Simulation summary

Q: What does DD-r2SCANH give for cubic CaSiO3 perovskite (space group Pm-3m)?
A: The theoretical widest gap near the Fermi level is 7.256 eV and the theoretical gap between filled and empty levels is 7.256 eV.

Task: estimate the WC result for the (001) surface of Nb2Mo (space group I4/mmm) (19.4 Å film) (remark: doubtful: it includes the strain energy of another functional's geometry).
Answer: surface energy 2.83 J/m²

Task: estimate the DFT (PBEsol) result for GaSn2Zr5 (space group I4/mcm).
Answer: density of states within about 0.4 eV of the Fermi level 0.950 states/eV per atom, shear modulus (Hill average) 58.96 GPa, Young's modulus (Hill average) 151.6 GPa, elastic constant C11 223.9 GPa, elastic constant C12 87.58 GPa and elastic constant C13 67.38 GPa

Task: estimate the optPBE-vdW result for ordered Cd0.2Zn0.8O(100) surface (space group I-4) (11.0 Å thick film).
Answer: electron affinity 5.34 eV